Q: What does r2SCAN shifted to the HSE06 gap give for Tl₂MgMnO₆ (thallium magnesium manganese oxide) (#146)?
A: The calculated offset of the absorption onset above the band gap is 0.32 eV, the direct absorption edge (α = 10 μm⁻¹) is 3.28 eV, the α_dir(589 nm) is 0.00 per μm and the ideal solar cell efficiency for a 0.5 μm thick absorber with direct absorption only is 7.6 %.

Task: estimate the r2SCAN+U result for Sr₅Co₂F₁₆ (strontium cobalt fluoride) (#68).
Answer: formation energy -3.52 eV atom⁻¹

Task: estimate the HSE06 result for C₁₆H₂₄Cl₂N₂O₄ (#2).
Answer: calculated minimum direct band gap 2.61 eV and calculated E_g (with SOC) 2.61 eV

Q: What does r2SCAN give for orthorhombic GeMnNi?
A: The resistivity–mean free path product along the worst axis is 21.3 ×10⁻¹⁶ Ω m² and the spin polarisation of the current is 58 %.

Q: What does r2SCAN give for La₂Rh₄SnAs₃ (lanthanum rhodium tin arsenide) (#115)?
A: The reflectance at 450 nm is 41 %, the reflectance at 550 nm is 43 %, the reflectance at 633 nm is 48 % and the reflectance at 650 nm is 50 %.

Task: estimate the r2SCAN result for V₂Pd₈Sb (vanadium palladium antimonide) (#12).
Answer: formation energy -0.30 eV atom⁻¹

Q: What does r2SCAN give for Y₂PdPt₃Ga₂ intermetallic (#156) (remark: metallic, and in good metals electrons carry most of the heat)?
A: The Wiedemann–Franz electronic thermal conductivity at room temperature is 33 W/mK, the K/G is 2.99, the longitudinal speed of sound is 4.15 km s⁻¹, the shear-wave speed c_s is 1.99 km s⁻¹, the average elastic wave velocity v_m is 2.24 km s⁻¹, the θ_Debye is 252 K and the minimum lattice thermal conductivity is 0.64 W/mK.

Task: estimate the r2SCAN result for the 121Sb nuclear gamma resonance (NGR) spectrum of Co₂Sb₃ (cobalt antimonide) (#167).
Answer: Sb Mössbauer isomer shift with respect to InSb -0.07 mm/s, signed quadrupole coupling constant (QCC) of Sb -11.32 mm/s, EFG V_zz (Sb) 25.8 ×10²¹ V/m² and EFG asymmetry (Sb) 0.16